First-principles data

* Mg3CuO4 (No. 221), Au at the Cu position (Au(Cu)), site fraction 1/4: GGA-PBEsol cell parameter a 4.243 Å, mean dopant-site bond length (CN = 6) 2.246 Å, per-atom volume change ΔV/V_0 3.223 %